Compound, Symmetry, Case, Functional, Remark, Result
NbInS2, P-6m2, -, DFT-LDA, -, electronic density of states near the Fermi level (within about 0.2 eV) 0.311 states/eV per atom
Li2HgSn, F-43m, -, r2SCAN+D3(BJ), doubtful, electronic density of states near the Fermi level (within about 0.2 eV) 0.075 states/eV per atom
Sr2CdGeO5, Pmm2, -, r2SCAN meta-GGA, -, electronic density of states near the Fermi level (within about 0.2 eV) 0.134 states/eV per atom
rock-salt TiN, Fm-3m, +2% uniaxial strain along [001], DFT (PBE), -, electronic density of states near the Fermi level (within about 0.2 eV) 0.432 states/eV per atom; avg. Fermi velocity vF 6.905 10⁵ m/s; E(ε) − E(0) 5.810 meV atom⁻¹; axial stress under uniaxial loading (tensile positive) 9.491 GPa
rutile PdO2, -, at 4 GPa, PW91, -, electronic density of states near the Fermi level (within about 0.2 eV) 0.837 states/eV per atom
TaNb2B2, P4/mbm, "+4.5% biaxial strain in the (001) plane, other dimensions held", DFT (PBE), -, electronic density of states near the Fermi level (within about 0.2 eV) 0.341 states/eV per atom; E(ε) − E(0) 88.39 meV atom⁻¹; mean in-plane stress (negative in compression) 22.40 GPa
MgCu6Zn, P4/mmm, +0.8% biaxial strain in the (110) plane, DFT (PBEsol), -, electronic density of states near the Fermi level (within about 0.2 eV) 0.296 states/eV per atom; E(ε) − E(0) 0.935 meV atom⁻¹; mean in-plane stress (negative in compression) 1.794 GPa
Au2Br3, R-3c, -, DFT (PBEsol), -, electronic density of states near the Fermi level (within about 0.2 eV) 0.823 states/eV per atom
IrNi2Cu2, I4/mmm, -, r2SCAN meta-GGA, -, electronic density of states near the Fermi level (within about 0.2 eV) 1.170 states/eV per atom; electron spin polarization in an energy window around EF -48.93 %; largest local magnetic moment (spin contribution) 0.644 Bohr magnetons
RuCoSnAl, P4mm, -2% biaxial strain in the (001) plane, r2SCAN meta-GGA, -, electronic density of states near the Fermi level (within about 0.2 eV) 0.332 states/eV per atom; electron spin polarization in an energy window around EF 28.44 %; largest local magnetic moment (spin contribution) 0.868 Bohr magnetons
Ti6GaPb, P-6m2, at 2 GPa, r2SCAN+SOC, doubtful, electronic density of states near the Fermi level (within about 0.2 eV) 0.731 states/eV per atom
WP, P-6m2, -, revPBE, -, electronic density of states near the Fermi level (within about 0.2 eV) 0.405 states/eV per atom; avg. Fermi velocity vF 6.496 10⁵ m/s
Li3WF6, Fm-3m, -, LAK, -, electronic density of states near the Fermi level (within about 0.2 eV) 1.572 states/eV per atom
YTaP2Cl2, P-6m2, on the lattice of ScTaP2Cl2, LDA (VWN), -, electronic density of states near the Fermi level (within about 0.2 eV) 0.665 states/eV per atom
NiBN2, P-6m2, -, rev-vdW-DF2, -, electronic density of states near the Fermi level (within about 0.2 eV) 0.432 states/eV per atom
ZrW3TiC5, R3m, +1.2% biaxial strain in the (0001) plane, DFT (PBE), -, electronic density of states near the Fermi level (within about 0.2 eV) 0.408 states/eV per atom